formula & space group & system & theory & remark & result \\
\hline
ScCdInO₄ & #160 & - & SevenNet-l3i5+D3(BJ) (machine-learned potential) & - & lowest optical phonon at the zone centre (negative if imaginary) 56.24 cm⁻¹ \\
Mg3ZnO4 & Pmm2 & N substituting for O (site 3 of 4), 1 in 16 & DFT-PBEsol & - & lattice constant a 3.492 Å; lattice constant b 4.245 Å; lattice constant c 6.039 Å; mean distance from the doped site to its 5 nearest neighbours 2.058 Å; change in volume per atom 0.595 % \\
TiSiO₄ & #65 & - & PET-OMAD-S (machine-learned potential) & - & volume 9.1 Å³ per atom \\
ordered Mg₀.₅Cd₀.₅Se & #156 & - & DFT-PBEsol & doubtful: it includes the strain energy of another functional's geometry & formation energy -0.88 eV per atom \\